Calculated properties

1. CuRu2NbW2 [P4mm]: HSE06 density of states N(E) averaged over approximately EF ± 0.2 eV 0.731 states/eV per atom
2. Nb7Ti [P4/mmm]: HSE06 formation energy 0.03 eV/atom
3. Pt2CdCu [P4mm]: r2SCAN-L average volume per atom 15.7 Å³/atom
4. Sn2Pb2SSe3 [Pmm2], +0.75% axial strain in the [010] direction: r2SCAN+SOC average volume per atom 28.1 Å³/atom
5. Zn3CaMgO5 [Imm2]: r²SCAN average volume per atom 12.8 Å³/atom
6. SnGaTlHgBr4 [Cm]: PET-MAD-S 1.6 (machine-learned potential) wavenumber of the lowest-lying optical phonon at the Brillouin zone centre (negative if imaginary) 17.36 1/cm
7. AlB [R-3m]: LDA ρλ perpendicular to the c-axis 7.254 10⁻¹⁶ Ω m², ρλ figure of merit for c-axis transport 8.446 10⁻¹⁶ Ω m²
8. W2Nb [Cmme]: r²SCAN density of states N(E) averaged over approximately EF ± 0.2 eV 0.459 states/eV per atom, Drude plasma energy ħω_p averaged over directions 6.334 eV, directionally averaged resistivity–mean free path product 9.797 10⁻¹⁶ Ω m²
9. CuIrSc2 [Fm-3m], (110) plane strained biaxially by +1.6%: PBEsol calculated electronic band gap 0.00 eV
10. ordered Mg0.4Zn0.6O [R3m]: OFR2 reciprocal of the direction-averaged inverse hole effective mass 0.819 m₀
11. AuPN2 [I-42d]: r²SCAN electron band mass 0.48 m₀
12. AlScSi [I4/mmm]: rVV10 (remark: doubtful: it includes the strain energy of another functional's geometry) formation energy -0.50 eV/atom